{"formula": "FeNiSe₄", "sg": "P2₁/c", "xc": "PBEsol+DMFT", "maximum PM-phase persistent d-shell moment [μB]": 0.334, "maximum short-time (τ = 0) d-shell moment [μB]": 1.613, "ratio of the quasiparticle effective mass to the band mass": 1.510}
{"formula": "D022 NbPd₃", "sg": "I4/mmm", "case": "+3% biaxial strain in (110), no Poisson relaxation", "xc": "PBEsol+DMFT", "maximum PM-phase persistent d-shell moment [μB]": 0.207, "maximum short-time (τ = 0) d-shell moment [μB]": 1.792, "ratio of the quasiparticle effective mass to the band mass": 1.168}
{"formula": "AlFe₃Pt₄", "sg": "Pmmm", "xc": "PBEsol+DMFT", "maximum PM-phase persistent d-shell moment [μB]": 2.549, "maximum short-time (τ = 0) d-shell moment [μB]": 2.774}
{"formula": "CdNi5", "sg": "Cmmm", "xc": "PBEsol+DMFT", "maximum PM-phase persistent d-shell moment [μB]": 0.293, "maximum short-time (τ = 0) d-shell moment [μB]": 1.012, "ratio of the quasiparticle effective mass to the band mass": 2.249}
{"formula": "MnNi2As", "sg": "P4/mmm", "case": "-2.4% biaxial strain in the (001) plane", "xc": "PBEsol+DMFT", "maximum PM-phase persistent d-shell moment [μB]": 2.647, "maximum short-time (τ = 0) d-shell moment [μB]": 3.026}
{"formula": "MnO₃Sc", "sg": "P2₁/c", "xc": "PBEsol+DMFT", "remark": "not the ground state", "maximum PM-phase persistent d-shell moment [μB]": 3.878, "maximum short-time (τ = 0) d-shell moment [μB]": 3.967}
{"formula": "FeMnVZn", "sg": "F4̄3m", "xc": "PBEsol+DMFT", "maximum PM-phase persistent d-shell moment [μB]": 1.504, "maximum short-time (τ = 0) d-shell moment [μB]": 2.403, "ratio of the quasiparticle effective mass to the band mass": 2.335}
{"formula": "Mn₃Sn", "sg": "Fm3̄m", "case": "-4.5% strain applied along the [001] axis", "xc": "PBEsol+DMFT", "remark": "not the ground state", "maximum PM-phase persistent d-shell moment [μB]": 2.832, "maximum short-time (τ = 0) d-shell moment [μB]": 3.151}
{"formula": "Co₅Ga₂Mn", "sg": "I4/mmm", "case": "(110) in-plane biaxial strain of +1%", "xc": "PBEsol+DMFT", "maximum PM-phase persistent d-shell moment [μB]": 3.275, "maximum short-time (τ = 0) d-shell moment [μB]": 3.500}
{"formula": "CrRhPd6", "sg": "P4/mmm", "case": "-3% biaxial strain in the (110) plane", "xc": "PBEsol+DMFT", "maximum PM-phase persistent d-shell moment [μB]": 4.056, "maximum short-time (τ = 0) d-shell moment [μB]": 4.194}
{"formula": "InNiZn₂", "sg": "P6₃/mmc", "xc": "PBEsol+DMFT", "maximum PM-phase persistent d-shell moment [μB]": 0.031, "maximum short-time (τ = 0) d-shell moment [μB]": 0.898, "ratio of the quasiparticle effective mass to the band mass": 1.108}
{"formula": "Mo₂Se₂Te₄V", "sg": "P3m1", "case": "(0001) in-plane biaxial strain of -1%", "xc": "PBEsol+DMFT", "maximum PM-phase persistent d-shell moment [μB]": 0.703, "maximum short-time (τ = 0) d-shell moment [μB]": 1.905, "ratio of the quasiparticle effective mass to the band mass": 1.617}
{"formula": "RuZrVN2", "sg": "R3m", "xc": "PBEsol+DMFT", "maximum PM-phase persistent d-shell moment [μB]": 1.431, "maximum short-time (τ = 0) d-shell moment [μB]": 2.234, "ratio of the quasiparticle effective mass to the band mass": 2.492}
{"formula": "FeOSe", "sg": "P2₁/c", "case": "(100) in-plane biaxial strain of -1.2%", "xc": "PBEsol+DMFT", "maximum PM-phase persistent d-shell moment [μB]": 0.096, "maximum short-time (τ = 0) d-shell moment [μB]": 1.341}
{"formula": "Fe3CoMn2", "sg": "C2/m", "case": "+1.6% biaxial strain in the (001) plane", "xc": "PBEsol+DMFT", "maximum PM-phase persistent d-shell moment [μB]": 1.070, "maximum short-time (τ = 0) d-shell moment [μB]": 2.331, "ratio of the quasiparticle effective mass to the band mass": 2.144}
{"formula": "NiO₄Zn₂", "sg": "Imma", "xc": "PBEsol+DMFT", "maximum PM-phase persistent d-shell moment [μB]": 0.303, "maximum short-time (τ = 0) d-shell moment [μB]": 1.233, "ratio of the quasiparticle effective mass to the band mass": 1.273}
{"formula": "Co₃FeV₂", "sg": "C2", "xc": "PBEsol+DMFT", "maximum PM-phase persistent d-shell moment [μB]": 1.086, "maximum short-time (τ = 0) d-shell moment [μB]": 2.031, "ratio of the quasiparticle effective mass to the band mass": 1.814}
{"formula": "SnHfMoS6", "sg": "P3m1", "xc": "PBEsol+DMFT", "maximum PM-phase persistent d-shell moment [μB]": 0.430, "maximum short-time (τ = 0) d-shell moment [μB]": 1.911, "ratio of the quasiparticle effective mass to the band mass": 1.394}
{"formula": "Fe₂Ni₃Pd₃", "sg": "Pm", "case": "(001) in-plane biaxial strain of -1.5%", "xc": "PBEsol+DMFT", "maximum PM-phase persistent d-shell moment [μB]": 2.455, "maximum short-time (τ = 0) d-shell moment [μB]": 2.727}
{"formula": "Cl₆GaPd", "sg": "P1̄", "xc": "PBEsol+DMFT", "maximum PM-phase persistent d-shell moment [μB]": 0.626, "maximum short-time (τ = 0) d-shell moment [μB]": 1.130}
{"formula": "MgMnPt2N", "sg": "P4/mmm", "xc": "PBEsol+DMFT", "remark": "not the ground state", "maximum PM-phase persistent d-shell moment [μB]": 3.280, "maximum short-time (τ = 0) d-shell moment [μB]": 3.475}
{"formula": "Cr3Pt7", "sg": "C2/m", "xc": "PBEsol+DMFT", "maximum PM-phase persistent d-shell moment [μB]": 3.593, "maximum short-time (τ = 0) d-shell moment [μB]": 3.820}
{"formula": "NiPt₅Sb", "sg": "P4/mmm", "xc": "PBEsol+DMFT", "maximum PM-phase persistent d-shell moment [μB]": 0.514, "maximum short-time (τ = 0) d-shell moment [μB]": 1.059, "ratio of the quasiparticle effective mass to the band mass": 1.440}
{"formula": "FePt₃Rh₂", "sg": "Cm", "case": "in the FeCo₂Pt₃ lattice", "xc": "PBEsol+DMFT", "maximum PM-phase persistent d-shell moment [μB]": 2.148, "maximum short-time (τ = 0) d-shell moment [μB]": 2.576}